Task: estimate the r2SCAN-L result for a neutral native H interstitial in BaCoH₆K in F-43m, cubic (36-atom host supercell, chemical potentials taken from the elemental phases) (remark: doubtful: it includes the strain energy of another functional's geometry).
Answer: ΔEf 1.30 eV

Q: What does OFR2 give for the (110) surface of CuHfPd in P4/mmm, tetragonal (d_slab = 9.5 Å)?
A: The density of states N(E) averaged over approximately EF ± 0.2 eV is 0.534 states/eV per atom.

Q: What does WC give for the (100) surface of As₄Ga₅P in I-4m2, tetragonal (d_slab = 4.0 Å) (remark: doubtful: it includes the strain energy of another functional's geometry)?
A: The surface energy per unit area is 0.59 J/m².

Q: What does GGA-PBEsol give for Lu at the Cd position in hexagonal CdSe (sublattice concentration 1/18)?
A: The substitutional energy is -1.40 eV.

Q: What does GGA-PBEsol give for CN₄Nb₄Ta in I4mm, tetragonal (remark: without LO-TO splitting)?
A: The highest optical phonon frequency at Γ is 698 cm-1.

Task: estimate the r2SCAN+D3(BJ) result for a neutral Te vacancy (next to 4 Zn) in Cd4Zn4S5Te3 in P3m1 (48-atom cell, from the pure elements) (remark: doubtful: it includes the strain energy of another functional's geometry).
Answer: ΔEf 3.68 eV

Task: estimate the HSE result for Al₃Cu₂Sc in P6/mmm, hexagonal.
Answer: bulk elastic modulus 105 GPa

Q: What does TASK give for C substituting for N (site 2 of 2) in CdSiN2 in Pna21 (1 in 16)?
A: The net spin magnetic moment per cell is 0.998 μ_B and the largest local magnetic moment (spin contribution) is 0.324 μ_B.

Task: estimate the r²SCAN result for the (100) surface of Y4InSe3 in I4/mmm (11.6 Å film).
Answer: calculated electronic band gap 0.00 eV

Q: What does vdW-DF-C09 give for a neutral O interstitial in Ga5AlN3Sb3 in Cm (36-atom cell, from the pure elements) (remark: doubtful: it includes the strain energy of another functional's geometry)?
A: The ΔEf is -2.55 eV.

Task: estimate the DD-RSH-CAM result for Cl at the O position (site 3 of 4) in Ge₂O₇SrZr in C2, monoclinic (sublattice concentration 1/21).
Answer: calculated width of the largest electronic gap close to EF 3.445 eV, calculated energy gap between occupied and unoccupied states 3.300 eV, net spin magnetic moment per cell 1 μ_B and largest local magnetic moment (spin contribution) 0.301 μ_B

Task: estimate the SG4 result for Si at the Ga position (5-fold site) in Ga₃PtSr in C2/c, monoclinic (sublattice concentration 1/18) (remark: doubtful: it includes the strain energy of another functional's geometry).
Answer: substitutional energy -0.21 eV